First-principles data

slab model of the tetragonal HfO2 (001) surface (P42/nmc, free-standing, 6 cation layers), orientation given for a 3.6 × 3.6 × 5.2 Å bulk cell, top and bottom each with 2 × (O exchanged for 2 F) per 25 Å² by HSE06 on r²SCAN+rVV10 geometries (remark: not checked against measurements) => E(parent bulk) − E(monoclinic P21/c bulk) 154.7 meV per cation